Computed values

With HSE06 hybrid DFT, we obtain for the Ga_Pt defect in MgScPtCu (space group F-43m) (1 in every 8 substituted) (remark: doubtful) a ΔE_sub of 1.27 eV.

With HSE06 hybrid DFT, we obtain for the neutral V_Ge defect (site 1 of 7) in SnGe7Se3Te5 (space group Pm) (supercell of 32 atoms) a computed largest energy gap near the Fermi level of 0.531 eV and a computed energy separation between the highest filled and lowest empty states of 0.000 eV.